Crystal; System; Theory; Remark; Result
NH₂NH* on hfac-precovered Rh(211) (1.7 hfac/nm²); 1.78 nm² cell, hfac: hexafluoroacetylacetonate; optB88-vdW//rev-vdW-DF2; "the same calculation in rev-vdW-DF2 missed its lab check on clean surfaces; the layer rearranges into a higher form than its reference, and a lower one may exist; the layer has a lower arrangement that the search missed; the search may have missed a lower arrangement of the layer"; formation energy relative to NH₃(g) and H₂(g) 0.18 eV
CH₂OH* on Ir(100); -; r2SCAN+rVV10//rev-vdW-DF2; "the same calculation in rev-vdW-DF2 missed its lab check; some starts fell apart, so it may be short-lived"; E_form (ref. CH₄(g), H₂O(g), H₂(g)) 0.52 eV
AlH(CH₃)/IrAl(110) adsorption system (Al/Ir-terminated, 2.9 PF₃/nm² preadsorbed); 1.02 nm² surface supercell; optB88-vdW//rev-vdW-DF2; "the same calculation in rev-vdW-DF2 missed its lab check on clean surfaces; a bond is so stretched that an adsorbate may be little more than its pieces"; "formation energy referenced to solid aluminum and CH₄ gas -1.70 eV; adsorption energy relative to that on the clean surface (positive = destabilized) 0.14 eV"